crystal, case, theory, remark, result
"amorphous HfO2 with 6.7 OH per nm², carrying the product of O-H* + MoCp2H2 → O-MoH(C5H5)2* + H2", "reaction MoH(C5H5)2* + H2 → MoH2(C5H5)* + CpH, 1.19 nm² cell", optB88-vdW//r2SCAN+rVV10, not checked against measurements; a lower path may exist; one patch of a glass that a learned potential made; the reference surface relaxed to a lower form, activation energy E_a referenced to the adsorbed state 1.84 eV; transition-state energy relative to the separated reactants 1.69 eV
clean TiN(100), "reaction Ru(tmm)(CO)3 → Ru(tmm)(CO)2* + CO* (Ru(tmm)(CO)3 = tricarbonyl(trimethylenemethane)ruthenium) at a full inhibitor layer of diethyl sulfide (bound by Et2S → C2H5S* + C2H5*; 2.2 per nm²), 1.78 nm² of surface per supercell", optB88-vdW//r2SCAN+rVV10, not checked against measurements; a higher saddle may lie on the way; an unconfirmed saddle; other bonds change too, "transition-state energy relative to the separated reactants 0.93 eV; activation energy E_a referenced to the adsorbed state 1.98 eV; change in transition-state energy on inhibition, inhibited minus uninhibited, most favourable site on each surface 1.50 eV"
W(110) (clean surface), "reaction HfCl4 → HfCl3* + Cl* at a full inhibitor layer of (tert-butyl)(dimethylamino)dimethylsilane (bound by SiMe2(tBu)(NMe2) → SiC8H20N* + ½ H2; 2.0 per nm²), less one molecule per cell,, in-plane cell area 1.48 nm², pressure of the gas 10 Pa", transition-state theory on rev-vdW-DF2//r2SCAN+rVV10, not checked against measurements; with estimated vibrations, "Arrhenius activation energy of the surface reaction starting from the adsorbed state at 250 °C 0.50 eV; decadic logarithm of the rate coefficient in s⁻¹ for reaction out of the adsorbed state at 250 °C 8.3; log10 of the rate constant of the reverse reaction in s⁻¹ at 250 °C 11.9; log10 of the one-way (forward) rate per site in s⁻¹ at 250 °C, with no reverse reaction 4.1"
a-SiO2 slab with 4.1 surface OH per nm², "reaction O-H* + Ru(EtCp)2 → O-Ru(EtCp)* + EtCpH (Ru(EtCp)2 = bis(ethylcyclopentadienyl)ruthenium) at a full inhibitor layer of bis(dimethylamino)dimethylsilane (bound by SiMe2(NMe2)2 + H* → SiC4H12N* + C2H7N; 2.1 per nm²), less one molecule per cell,, in-plane cell area 1.45 nm², pressure of the gas 10 Pa", transition-state theory on HSE06-D3(BJ)//r2SCAN+rVV10, not checked against measurements; one patch of a glass that a learned potential made; the reference layer relaxed to a lower form; the slab has a lower form; with estimated vibrations, log10 k in s⁻¹ for the product desorption step at 250 °C 9.0; log10 of the reaction probability per surface collision at 250 °C -21.9
Ru(0001) (clean surface), "reaction [C7H7N]H* + Hf(NMe2)4 → [C7H7N]Hf(NMe2)3* + HNMe2 (Hf(NMe2)4 = tetrakis(dimethylamido)hafnium) at a full inhibitor layer of p-toluidine (bound by toluidine → C7H8N* + ½ H2; 1.9 per nm²), 1.57 nm² of surface per supercell", r2SCAN+rVV10, -, Bader charge of the reacting H atom at the transition state 0.50 e; Bader charge of the reacting Hf atom at the transition state 2.38 e